At the LAK on r²SCAN geometries level, a Zn atom (neighbours O at 1.95, 1.97 and 1.98 Å; H at 1.66 Å; nearest metal Zn at 2.92 Å; 1.66 Å from the defect) at an O vacancy with one H 2.6 Å away (charge +1; as H on metal; the missing O was bonded to 1 In and 3 Zn; the metals nearest to the vacant site are Zn at 2.4 Å, Zn at 2.6 Å, Zn at 2.7 Å, In at 2.9 Å and Zn at 3.1 Å) in In-Zn-O in the amorphous phase (In:Zn at. ratio 1:5) (remark: such values missed their lab check; a learned potential made the glass; includes a lasting rearrangement of the glass) shows a C_Q(⁶⁷Zn) of 13.4 MHz and an EFG asymmetry parameter η of 0.81.

According to LAK on r²SCAN geometries, a Zn atom (bonded to 4 O; to 3 O without the defect; 3.91 Å from the defect) at an O vacancy holding two H (charge 0; as two H on metals; the missing O was bonded to 1 Ga and 3 Zn; nearest metals Zn at 1.6 Å, Ga at 2.0 Å, Zn at 2.2 Å, Zn at 2.3 Å and Ga at 3.3 Å) in Ga-Zn-O in the amorphous phase (Ga:Zn at. ratio 1:5) (remark: such values missed their lab check; a learned potential made the glass) has a C_Q(⁶⁷Zn) of -38.7 MHz.

At the LAK on r²SCAN geometries level, a Zn atom (bonded to 4 O and 1 H; to 4 O without the defect; 1.77 Å from the defect) at an O vacancy with one H 2.5 Å away (charge -1; as H on metal; the missing O was bonded to 1 Ga and 2 Zn; the metals nearest to the vacant site are Ga at 1.6 Å, Zn at 1.7 Å, Zn at 2.2 Å, Ga at 2.9 Å and Ga at 3.3 Å) in Ga-Zn-O in the amorphous phase (Ga:Zn at. ratio 1:1) (remark: such values missed their lab check; a learned potential made the glass; metals trap two of the electrons) shows a C_Q(⁶⁷Zn) of 7.3 MHz.

According to LAK on r²SCAN geometries, a Zn atom (bonded to 4 O; 3.53 Å from the defect) at an O vacancy (charge +2; the missing O was bonded to 1 Ga and 3 Zn; nearest metals Ga at 2.1 Å, Zn at 2.4 Å, Zn at 2.4 Å, Zn at 2.6 Å and Zn at 3.3 Å) in Ga-Zn-O in the amorphous phase (Ga:Zn at. ratio 1:2) (remark: such values missed their lab check; a learned potential made the glass; includes a lasting rearrangement of the glass) has a C_Q(⁶⁷Zn) of 25.5 MHz.